| crystal | case | functional | remark | result |
|---|---|---|---|---|
| amorphous HfO<sub>2</sub> with an OH surface density of 6.7 per nm² | one impact of a neutral 25 eV Ar atom, normal incidence, impact parameters 1.81 Å to H (0.8 Å deep) and 1.95 Å to O (1.2 Å deep), slab at 0 K, depth measured from the topmost host atom, positive inward | r2SCAN molecular dynamics | the total energy wasn't well conserved; one trajectory, not a mean; a learned potential made the glass | E<sub>kin</sub>,slab(t = 1.2 fs) 0.00 eV; E<sub>kin</sub>,slab(t = 7.1 fs) 0.00 eV; E<sub>kin</sub>,slab(t = 13 fs) 0.02 eV; E<sub>kin</sub>,slab(t = 19 fs) 0.20 eV; E<sub>kin</sub>,slab(t = 25.1 fs) 0.60 eV; E<sub>kin</sub>,slab(t = 31.2 fs) 0.45 eV |
| rearranged form of amorphous SiO2 with F | one impact of a neutral 50 eV Ar atom, incident along the normal, on a line that passes 0.81 Å from F at the top and 1.47 Å from Si 1.3 Å below the top, slab at 0 K, depths below the host's highest atom, negative above it | r2SCAN molecular dynamics | the total energy wasn't well conserved; one trajectory, not a mean; a learned potential made the glass | E<sub>kin</sub>,slab(t = 24.6 fs) 20.52 eV; E<sub>kin</sub>,slab(t = 31.2 fs) 19.09 eV; E<sub>kin</sub>,slab(t = 67.4 fs) 13.66 eV; E<sub>kin</sub>,slab(t = 187.8 fs) 16.80 eV; E<sub>kin</sub>,slab(t = 421.1 fs) 11.29 eV; E<sub>kin</sub>,slab(t = 670.5 fs) 5.81 eV |
| (100) face of TiN with no adsorbed species | one impact of a neutral 25 eV Ar atom, at normal incidence, aim 0.1 Å from the highest Ti, passing 0.10 Å from Ti at depth 0.2 Å and 0.10 Å from N at depth 2.2 Å, slab at T = 0 K, depths relative to the highest host atom (positive below, negative above) | r2SCAN molecular dynamics | one trajectory, not a mean | E<sub>kin</sub>,slab(t = 1.2 fs) 0.00 eV; E<sub>kin</sub>,slab(t = 7.1 fs) 0.00 eV; E<sub>kin</sub>,slab(t = 13 fs) 0.00 eV; E<sub>kin</sub>,slab(t = 18.9 fs) 0.00 eV; E<sub>kin</sub>,slab(t = 25.2 fs) 0.51 eV; E<sub>kin</sub>,slab(t = 29.9 fs) 6.74 eV |
| rearranged a-Si<sub>3</sub>N<sub>4</sub> slab with NH<sub>2</sub> and NH species | one impact of a neutral 5 eV Cl atom, normal incidence, impact parameters 1.12 Å to N (4.2 Å deep) and 0.41 Å to Si (5.2 Å deep), slab at 0 K, depth measured from the topmost host atom, positive inward | r2SCAN molecular dynamics | one trajectory, not a mean; a learned potential made the glass | E<sub>kin</sub>,slab(t = 1.3 fs) 0.00 eV; E<sub>kin</sub>,slab(t = 13.3 fs) 0.05 eV; E<sub>kin</sub>,slab(t = 25.3 fs) 0.06 eV; E<sub>kin</sub>,slab(t = 37.3 fs) 0.17 eV; E<sub>kin</sub>,slab(t = 49.3 fs) 0.22 eV; E<sub>kin</sub>,slab(t = 61.3 fs) 0.44 eV |
| Si(100)-(2×1), with one H on each dimer atom, after 3.4 exchanges per nm² of H for F | one impact of a neutral 25 eV Ar atom, incident along the normal, on a line that passes 1.44 Å from F 1.5 Å above the top and 1.75 Å from Si at the top, slab at 0 K, depths below the host's highest atom, negative above it | r2SCAN molecular dynamics | one trajectory, not a mean | E<sub>kin</sub>,slab(t = 39 fs) 4.19 eV; E<sub>kin</sub>,slab(t = 46.4 fs) 4.50 eV; E<sub>kin</sub>,slab(t = 79.4 fs) 6.50 eV; E<sub>kin</sub>,slab(t = 143.9 fs) 6.10 eV; E<sub>kin</sub>,slab(t = 190.4 fs) 7.68 eV; E<sub>kin</sub>,slab(t = 244.4 fs) 6.88 eV |
| W(110) without adsorbates | one impact of a neutral 25 eV Kr atom, incidence along the surface normal, impact parameter 0.87 Å with respect to first-layer W and 0.84 Å with respect to W at 2.1 Å depth, surface temperature 0 K, depth counted downward from the top host atom | r2SCAN molecular dynamics | one trajectory, not a mean | E<sub>kin</sub>,slab(t = 53.3 fs) 10.52 eV; E<sub>kin</sub>,slab(t = 70.4 fs) 8.01 eV; E<sub>kin</sub>,slab(t = 101.2 fs) 7.12 eV; E<sub>kin</sub>,slab(t = 115.5 fs) 5.78 eV; E<sub>kin</sub>,slab(t = 129.7 fs) 5.85 eV; E<sub>kin</sub>,slab(t = 158.1 fs) 4.12 eV |
| GaN(0001) with 0.75 ML Cl (three per four top-layer Ga atoms) | one impact of a neutral 35 eV Ar atom, normal incidence, impact parameters 1.42 Å to Cl (1.8 Å above the surface) and 0.16 Å to Ga (0.1 Å below), slab at 0 K, depth measured from the topmost host atom, positive inward | r2SCAN molecular dynamics | the total energy wasn't well conserved; one trajectory, not a mean | E<sub>kin</sub>,slab(t = 1 fs) 0.00 eV; E<sub>kin</sub>,slab(t = 6 fs) 0.00 eV; E<sub>kin</sub>,slab(t = 11 fs) 0.01 eV; E<sub>kin</sub>,slab(t = 16.2 fs) 0.20 eV; E<sub>kin</sub>,slab(t = 21.7 fs) 2.07 eV; E<sub>kin</sub>,slab(t = 28 fs) 6.69 eV |